Calculated properties

compound, symmetry, case, functional, result
PtTe2O8, C2/m, -, HSE06, computed Eg^dir 3.110 eV
SW2, C2/m, -, MVS, average DOS within approximately ±0.4 eV of the Fermi level 0.462 states/eV per atom
Al2Fe9In, P-3m1, -, MACE-MPA-0 (machine-learned potential), elastic stiffness c44 37.73 GPa; νH 0.368; longitudinal wave velocity of the polycrystalline aggregate 5.144 km s⁻¹; polycrystalline transverse sound velocity 2.350 km s⁻¹; θD^el 338.6 K
F8Na3Ta, C2/c, 2 GPa, LMBJ, computed Eg^dir 7.897 eV